Calculated properties

* M-type lutetium orthotantalate (C2/c, monoclinic), lutetium-site indium, on 1 of 4 sublattice sites: HSE06 hybrid DFT substitution energy E_sub 6.13 eV
* gallium(II) iodide (C2/m, monoclinic), gallium-site germanium, on 1 of 8 sublattice sites: rVV10 (remark: doubtful) substitution energy E_sub 0.98 eV
* Rb2TaSCl5 (I4mm, tetragonal), sulfur-site antimony, on 1 of 4 sublattice sites: r2SCAN meta-GGA substitution energy E_sub 3.89 eV
* Ba2RuZnN (P4/mmm, tetragonal), nitrogen-site oxygen, on 1 of 6 sublattice sites: HSE06 hybrid DFT substitution energy E_sub -2.47 eV
* SrMg2Rh (R3m, rhombohedral), magnesium-site cadmium (site 1 of 2), on 1 of 16 sublattice sites: r2SCAN meta-GGA substitution energy E_sub -0.30 eV
* Ti4Mo2Si5 (C2/c, monoclinic), silicon-site gallium (next to 4 Mo, 2 Si and 4 Ti), on 1 of 20 sublattice sites: r2SCAN meta-GGA substitution energy E_sub 0.64 eV
* CoFe (P-6m2, hexagonal), iron-site manganese, on 1 of 18 sublattice sites: PET-OMat-S (machine-learned potential) (remark: doubtful: the cells may differ in a second way, such as a distortion that only some of them made, so their differences needn't come from the stated change) substitution energy E_sub -0.40 eV
* Ti4NbC4 (I4/m, tetragonal), carbon-site boron, on 1 of 16 sublattice sites: r2SCAN meta-GGA substitution energy E_sub 1.21 eV
* Ta2Ru (P-3m1, trigonal), tantalum-site titanium (next to 5 Ru and 3 Ta), on 1 of 24 sublattice sites: r2SCAN meta-GGA substitution energy E_sub -0.39 eV
* VGa3 (I4/mmm, tetragonal), gallium-site mercury (site 2 of 2), on 1 of 27 sublattice sites: DFT-LDA (remark: doubtful: it includes the strain energy of another functional's geometry) substitution energy E_sub 0.84 eV
* cubic scandium(III) oxide (Ia-3, cubic), scandium-site calcium (site 1 of 2), on 1 of 16 sublattice sites: DFT (PBEsol) substitution energy E_sub 4.08 eV
* hexagonal Fe3Sn, iron-site zinc, on 1 of 18 sublattice sites: HSE06 hybrid DFT (remark: doubtful: the cells may differ in a second way, such as a distortion that only some of them made, so their differences needn't come from the stated change) substitution energy E_sub -0.09 eV